Simulation summary

crystal & case & method & shortest Mg-Mg internuclear distance in the cluster [Å] & shortest distance to a surface O atom [Å] & Hirshfeld net spin population N↑ − N↓ of the cluster [μB] & cluster adhesion energy referenced to the unrelaxed gas-phase cluster in its supported shape (positive means bound) [eV] \\
\hline
adsorbed magnesium cluster of 3 atoms on clean α-Al$_{2}$O$_{3}$(0001) & most stable three-dimensional or standing geometry & r2SCAN+rVV10 & 2.91 & 2.05 & 0.0 & 4.38 \\